Simulation summary

Within DD-PBE0 on HSE06 geometries, Cl on O's site next to Ge on Al's site in α-Al2O3 (space group R-3c) (charge -1, spin 1/2, about C1 symmetry, nucleus: Al with 6 O at 1.87 to 2.06 Å, 2.82 Å from the atom with the most spin) (remark: the isotropic part lacks core polarization) is found to have a ²⁷Al Fermi contact coupling A_iso of 41.3 MHz and a ²⁷Al anisotropic hyperfine constant b (A∥ = a + 2b) of 5.70 MHz.
Within HSE06-D3(BJ) on r2SCAN+rVV10 geometries, a bilayer of H-WSTe (Te-W-S from the bottom) on H-WSTe (S-W-Te from the bottom) midway between AbA BaB and AbA CbC stacking (sites lettered from the bottom, anions in capitals) (remark: not checked against measurements; sensitive to the layer spacing, which this method didn't relax) is found to have an E − E(AbA BaB) of 76.67 meV per unit cell.
Within PBE0-D3(BJ)/SMD//B3LYP-D4 with no outer waters, the aqueous conversion of [Zn(C6H18N4)(H2O)2]²⁺ (distorted octahedral, singlet, ligand bound by 4 amine N) to [Zn(C6H18N4)(H2O)]²⁺ (trigonal bipyramidal, singlet, ligand bound by 4 amine N) (balanced by liquid water; ligand, in any protonation state: triethylenetetramine) (remark: not checked against measurements) is found to have a ΔG⦵ at 25 °C of -12.6 kJ/mol.
A Ga atom (bonded to 4 O; 2.46 Å from the defect) at interstitial H (charge +1; as a hydroxyl; nearest metals Zn at 2.3 Å, Ga at 2.5 Å, Ga at 2.6 Å, Zn at 2.7 Å and Ga at 3.1 Å) in amorphous In-Ga-Zn oxide (In:Ga:Zn = 1:3:6) was studied in HSE06 on r2SCAN geometries (remark: such values missed their lab check; a learned potential made the glass), where its ⁷¹Ga quadrupolar coupling constant C_Q equals -28.4 MHz.
Within r2SCAN with half a core hole, an O atom (neighbours In at 2.07 Å (which has 5 O), In at 2.13 Å (6 O), In at 2.24 Å (6 O), In at 2.29 Å (5 O)) in a-InGaZnO (In:Ga:Zn = 2:1:1) (quenched sample no. 5, free of defects, convolved with a 1 eV broadening function, energies calibrated on the observed peak of ZnO) (remark: not checked against measurements; a learned potential made the glass) is found to have an O K-edge σ_abs at peak 1 of 3 of 1.13 Mb, an O K-edge absorption cross section at the 2nd of 3 peaks of 0.87 Mb and an absolute height of the 3rd of 3 oxygen K-edge absorption peaks of 0.83 Mb.
the reaction Mo((CH3)3CN)2(N(CH3)2)2* → Mo((CH3)3CN)2(N(CH3)2)* + N(CH3)2* on Si-terminated tetragonal MoSi2(112) precovered with 1.8 (CH3)3CN per nm² (1.65 nm² cell) was studied in optB88-vdW//rev-vdW-DF2 (remark: the same calculation in rev-vdW-DF2 missed its lab check on clean surfaces' barriers; the surface itself rearranges; the barrier may be far too high, as the path may not begin at the reactant's lowest pose; the layer rearranges into a higher form than its reference, and a lower one may exist), where its activation barrier relative to the adsorbed reactant equals 0.98 eV.
Within r2SCAN ΔSCF on r2SCAN+rVV10 geometries, an N atom (in a molecule with no bond to the surface; bonded to 2 H and C; accepting an H bond from O, donating an H bond to O) of intact adsorbed MeNH2 on α-cristobalite SiO2(101) with 4.9 single silanols per nm² (coverage 0.61 per nm²) (remark: not checked against measurements) is found to have a core-level N 1s binding-energy shift (relative to N bonded to 2 H and C in gaseous MeNH2) of 0.47 eV, an initial-state part of the N 1s shift (relative to N bonded to 2 H and C in gaseous MeNH2) of 1.54 eV and a final-state (screening) part of the N 1s shift (relative to N bonded to 2 H and C in gaseous MeNH2) of -1.07 eV.
One excess Hf atom in HfAl (space group Cmcm) (in an Al site, the original Al pushed off it) was studied in PBEsol + dilute-defect thermodynamics (remark: not checked against measurements; may depend on the cell's size), where its E_f,eff (low T, stoichiometric composition) equals 3.86 eV.
Within r2SCAN+rVV10, an isolated Fe atom adsorbed at the B-type ledge of Ir(111) (triangular microfacet geometry) is found to have an adsorption energy difference between the foot of the step and the terrace (step minus terrace, negative if the step is favored) of -0.843 eV.
an extra iridium atom in a borosilicate glass with four B to 15 Si atoms (charge state +2, EF at midgap, averaged over the lowest-energy site of each cell) was studied in HSE06 on r2SCAN geometries (remark: not checked against measurements; the glass is a bond-switching model), where its solution energy relative to an isolated Ir atom equals 0.67 eV.
An O atom (bonded to 1 Ga and 2 Zn; 2.98 Å from the defect) at an O vacancy (charge 0; the missing O was bonded to 1 Ga and 2 Zn; nearest metals Zn at 1.6 Å, Zn at 1.6 Å, Ga at 1.6 Å, Zn at 3.2 Å and Zn at 3.4 Å) in Ga-Zn-O in the amorphous phase (Ga:Zn at. ratio 1:5) was studied in LAK on r2SCAN geometries (remark: such values missed their lab check; a learned potential made the glass), where its ¹⁷O quadrupole coupling constant (C_Q) equals 4.53 MHz.
Diffusion of interstitial Al in trinickel silicide (space group Pm-3m) was studied in DFT (r2SCAN), where its QTAIM (Bader) net atomic charge of Al at the saddle point equals 2.11 e, its transition-state aluminum magnetic moment equals 0 μ_B, its transition-state relaxation volume equals 23.0 Å³, its minimum Al-Ni distance at the transition state equals 2.10 Å and its minimum Al-Si distance at the transition state equals 2.33 Å.
[Ge(H₃SiO₄)₂(OH)₃]− in water (trigonal bipyramidal, singlet, ligand bound by 2 O, protonated at O ×6; ligand, in any protonation state: silicate) was studied in B3LYP-D4/C-PCM with no outer waters, where its largest harmonic wavenumber equals 3815 1/cm.
An In atom (with a share of the trapped electrons; neighbours O at 2.13, 2.22, 2.25 and 2.27 Å; nearest metal In at 3.02 Å; 1.81 Å from the defect) at an O vacancy (charge 0; the missing O was bonded to 3 In; nearest metals In at 1.8 Å, In at 1.9 Å, In at 2.2 Å, Zn at 3.4 Å and Zn at 3.5 Å) in In-Zn-O in the amorphous phase (In:Zn at. ratio 5:1) was studied in DFT (r2SCAN) (remark: not checked against measurements; a learned potential made the glass; it may ionize in a larger cell; includes a lasting rearrangement of the glass; with the core hole its sign may differ), where its initial-state indium 1s core-electron binding energy minus its mean value in the film without defects equals 0.48 eV and its ΔEB(In 1s, initial state) with respect to the same site in the defect-free cell equals 0.34 eV.
Within DFT (r2SCAN), an O atom (bonded to 3 Ga; 3.30 Å from the defect) at an O vacancy holding two H (charge 0; as two H on metals; the missing O was bonded to 3 Ga; nearest metals Ga at 2.0 Å, Ga at 2.1 Å, Ga at 2.5 Å, Ga at 3.4 Å and In at 3.5 Å) in amorphous In-Ga oxide (In:Ga = 1:5) (remark: such values missed their lab check; a learned potential made the glass) is found to have a ¹⁷O quadrupole coupling constant (C_Q) of 6.56 MHz and a quadrupolar asymmetry parameter ηQ of 0.41.
Within DD-RSH-CAM, Na at the Ba position (Na_{Ba}) in tetragonal barium titanium oxide (space group P4mm) (remark: the perfect host is probably unstable at 0 K; this method missed its lab check) is found to have a (-1/+1) level relative to the valence band maximum of 1.18 eV and a (-1/+1) level's depth below the conduction band minimum of 3.13 eV.
An ordered monolayer of the silanetriol C12H28O3Si (O-H* + R-Si(OH)3 → O-Si(OH)2R* + H2O, R = dodecyl) on Si(111), with one OH on each top Si atom (areal density 3.91 nm⁻², 2-molecule supercell) was studied in r2SCAN+rVV10 on rev-vdW-DF2 geometries (remark: this kind of calculation missed its lab check; such changes were mostly too negative; the silanes aren't cross-linked), where its WF shift vs. uncoated substrate (flat-band vacuum-level step) equals 0.67 eV.
Within r2SCAN+rVV10, a single Mo adatom at an A step (with a square microfacet) of fcc Co(111) (remark: the adatom is metastable, as it's lower once it enters or rearranges the surface; functionals disagree on its spin) is found to have an adsorption energy difference between the foot of the step and the terrace (step minus terrace, negative if the step is favored) of -0.612 eV.
The etch step (*N)SiF3 + Cl2(g) → *NCl + SiClF3(g) (Cl2 breaking the last Si-N back bond; once the site has reacted with 2 HF; the site also has a dative bond) on (0001) surface of β-Si₃N₄ terminated by NH₂ (6.0 nm⁻²) and NH (6.0 nm⁻²) (supercell cross-section 1.50 nm²) was studied in r2SCAN+rVV10 (remark: not checked against measurements; other bonds change too; the reference surface relaxed to a lower form), where its net energy change from isolated reactants to isolated products equals 0.01 eV.
Within r2SCAN+rVV10 with HSE06 band edges, W at the Cd position (W_{Cd}) in ordered Mg₀.₇₅Cd₀.₂₅Te (space group P-43m) (ordered phase of the alloy, optimal growth conditions for incorporation, chemical potentials of 0 eV (W) and -0.86 eV (Cd) relative to their elemental references) (remark: not checked against measurements) is found to have a defect formation energy of the +2 charge state for EF at the valence band edge of 1.38 eV, a defect formation energy of the +1 charge state for EF at the valence band edge of 2.37 eV, a defect formation energy of the 0 charge state for EF at the valence band edge of 4.49 eV, a defect formation energy of the -1 charge state for EF at the valence band edge of 6.47 eV, a defect formation energy of the -2 charge state for EF at the valence band edge of 9.70 eV and an energy of defect formation with the Fermi level at the gap centre of 3.75 eV.
Within r2SCAN+rVV10, polar orthorhombic (Pca21) Hf0.75Zr0.25O2 with Sr on 6.25% of the cation sites and compensating vacancies on 3.12% of the O sites (stress-free, one quasi-random Hf23Zr7Sr2O62 cell, uniform polarization reversal through the tetragonal structure) (remark: the tetragonal structure is distorted) is found to have a mean anion travel with respect to the cation sublattice of 0.463 Å and a Z* of an anion averaged over its travel of -1.96 e.
An O atom (neighbours Ga at 1.89 Å (which has 4 O), Zn at 1.95 Å (4 O), Zn at 2.12 Å (5 O), Zn at 2.17 Å (4 O)) in amorphous In-Ga-Zn oxide (In:Ga:Zn = 1:1:4) (defect-free, quenched sample 5, 1 eV broadening, energy scale calibrated to ZnO's measured peak) was studied in LAK with a full core hole on r2SCAN geometries (remark: such values missed their lab check; a learned potential made the glass), where its E_onset (O K-edge, σ = 0.25 Mb) equals 532.27 eV, its O K-edge XAS intensity-weighted average energy (IWAE, 528–548 eV) equals 538.43 eV, its O K-edge XAS peak position (1st of 2 peaks) equals 535.4 eV and its absorption peak position E_peak at the O K edge (peak 2 of 2) equals 536.9 eV.
Within r2SCAN+rVV10, the reaction Ga(C2H5)3(g) → Ga(C2H5)2* + C2H5* (dissociative adsorption; Ga(C2H5)2 goes to the P atom and C2H5 to the In atom) at two top atoms that face each other across a trough (bare In and bare P) on InP(110) clean surface (periodic surface cell, 1.47 nm²) is found to have a Ga-P bond length of the newly formed bond in the product of 2.39 Å and a C-In bond length of the newly formed bond in the product of 2.26 Å.
Within HSE06 on r2SCAN geometries, an In atom (bonded to 5 O; 2.48 Å from the defect) at an O vacancy (charge +2; the missing O was bonded to 4 In; nearest metals In at 2.4 Å, In at 2.5 Å, In at 2.5 Å, In at 2.7 Å and Zn at 3.5 Å) in In-Zn-O in the amorphous phase (In:Zn at. ratio 2:1) (remark: such values missed their lab check, which had only other elements; a learned potential made the glass; the sign means little, as η is near 1) is found to have a ¹¹⁵In NMR quadrupolar coupling parameter C_Q of -247 MHz.